Calculated properties

formula  symmetry  system  theory  remark  result
YMnFeGe2  I-4m2  (100) surface, 5.8 Å film  r²SCAN  -  density of states within about 0.2 eV of the Fermi level 0.458 states/eV per atom; spin polarisation near the Fermi level 17.26 %; largest spin moment on one atom 3.750 μB
(010) NaCNS surface  Pnma  10.0 Å film  r²SCAN  -  calculated smallest direct gap 4.697 eV
Ti₄O₅  I4/m  -  GGA-PBEsol  -  volume 9.8 Å³/atom
(010) double perovskite ZrLa₂MgO₆ surface  -  11.5 Å film  WC  -  electron affinity 1.69 eV
V₂SrBa₂O₈  R3̄m  -  WC  doubtful: it includes the strain energy of another functional's geometry  formation energy -3.13 eV/atom
Al₄Ni₂RhIr  R3̄m  -  HSE  -  density of states within about 0.2 eV of the Fermi level 0.443 states/eV per atom
CaRu6P4  P-6m2  neutral N interstitial, 33-atom cell  optB86b-vdW  -  density of states within about 0.4 eV of the Fermi level 0.581 states/eV per atom
(100) GaNi₂Ge₂ surface  Pmmn  8.0 Å film  HISS+SOC  doubtful: it includes the strain energy of another functional's geometry  surface energy 1.03 J/m2